When Nb1 Ni4 in I4/m is calculated with DFT-PBEsol, the lowest optical phonon frequency at Γ (imaginary shown as negative) is 184.6 1/cm, the 300 K lattice-scattering resistivity in the basal plane is 41.24 μΩ cm, the phonon contribution to the c-axis resistivity at 300 K is 44.63 μΩ cm, the electron-phonon coupling constant λ is 0.364 and the mean free path of electrons at 300 K is 3.483 nm.
When Cu1 Pd2 in I4/mmm is calculated with DFT-PBEsol, the bulk modulus is 191 GPa.